Calculated properties

MgHf6Rh5 (Immm) by r²SCAN → free-carrier plasma energy without interband screening 3.11 eV, smallest principal value of unscreened ħω_p 2.48 eV, lowest plasmon frequency 13.27 eV, negative of the ratio of the real to the imaginary part of the permittivity at 633 nm 0.17, absorptance averaged over the solar spectrum in the opaque limit 41 %, T$_{vis}$ of a 10 nm film 34 %